Calculated properties

At the DFT-PBEsol level, a thin (001)-oriented layer of Mg4PdBi (roughly 10 angstroms thick, using the ordered phase's crystallographic axes) shows a lattice constant a of 7.486 Å, a lattice constant b of 7.486 Å, a mean distance to the nearest neighbour of 2.689 Å and a height between the outermost atoms of 9.229 Å.

At the DFT-r2SCAN level, Ni substituting for Cu in SrCuGe (space group P4/nmm) (1 in 8) shows a lattice constant a of 4.359 Å, a lattice constant c of 7.059 Å, a mean distance from the doped site to its 4 nearest neighbours of 2.459 Å and a change in volume per atom of -0.392 %.

At the DFT-r2SCAN level, an As substitutional on P in CaRuFeP2 (space group #119) (1/10 substitution) shows a lattice constant a of 3.941 Å, a lattice constant c of 9.989 Å, a mean distance from the doped site to its 4 nearest neighbours of 2.372 Å and a change in volume per atom of 1.461 %.

According to DFT-r2SCAN, an Y substitutional on Sn in δ-AuSn (doped with 6.25% yttrium) has a lattice constant a of 4.367 Å, a lattice constant c of 5.598 Å, a mean distance from the doped site to its 6 nearest neighbours of 2.953 Å and a change in volume per atom of 0.525 %.

According to DFT-r2SCAN, TaV2Si6 (space group C222) has a lattice constant a of 4.650 Å, a lattice constant b of 7.982 Å and a lattice constant c of 6.403 Å.

At the DFT-r2SCAN level, TaZn3 (space group #194) shows a lattice constant a of 5.509 Å and a lattice constant c of 8.929 Å.

According to DFT-r2SCAN, a Sn substitutional on Sb (site 3 of 4) in Na3InSb2 (space group #14) (1/16 substitution) has a lattice constant a of 10.41 Å, a lattice constant b of 8.004 Å, a lattice constant c of 16.55 Å, a mean distance from the doped site to its 9 nearest neighbours of 3.248 Å and a change in volume per atom of 0.280 %.

According to DFT-r2SCAN, InAlBP3 (space group #31) has a lattice constant a of 3.716 Å, a lattice constant b of 11.44 Å and a lattice constant c of 5.283 Å.

According to DFT-r2SCAN, a Hf substitutional on Ti in TiRhCuSn (space group #216) (1/8 substitution) has a lattice constant a of 6.281 Å, a mean distance from the doped site to its 8 nearest neighbours of 2.770 Å and a change in volume per atom of 0.979 %.

At the DFT-r2SCAN level, O substituting for N (next to 4 Ga) in InGa3N2As2 (space group R3m) (25% O) shows a lattice constant a of 3.704 Å, a lattice constant c of 36.87 Å, a mean distance from the doped site to its 4 nearest neighbours of 2.127 Å and a change in volume per atom of 2.273 %.

At the DFT-r2SCAN level, In3GaAl4As8 (space group #8) shows a lattice constant a of 27.04 Å, a lattice constant b of 4.122 Å and a lattice constant c of 7.149 Å.

According to DFT-r2SCAN, a Li substitutional on Mg in MgCdS2 (space group #115) (1/8 substitution) has a lattice constant a of 4.055 Å, a lattice constant c of 11.61 Å, a mean distance from the doped site to its 4 nearest neighbours of 2.448 Å and a change in volume per atom of -0.578 %.